Calculated properties

Formula, Symmetry, Functional, States at the Fermi level per eV per atom of its element (Y 4d), States at the Fermi level per eV per atom of its element (Pt 5d), States at the Fermi level per eV per atom of its element (Al 3p), States at the Fermi level per eV per atom of its element (Sn 5s), States at the Fermi level per eV per atom of its element (Sn 5p)
Y2Pt4Al3Sn, P-4m2, r2SCAN, 0.63, 0.32, 0.35, 0.011, 0.24